{"formula": "AgCsKSb", "sg": "P21/m, #11", "case": "-1.2% equibiaxial strain in (001)", "xc": "HSE06", "calculated smallest direct gap [eV]": 1.688, "total energy per atom referenced to zero strain [meV atom⁻¹]": 0.573, "direction-averaged in-plane stress σip (positive for tension) [GPa]": -0.199}
{"formula": "N4Sc3Ti", "sg": "Cmmm, #65", "xc": "PBEsol", "intrinsic resistivity at 300 K [uOhm cm]": 13.2}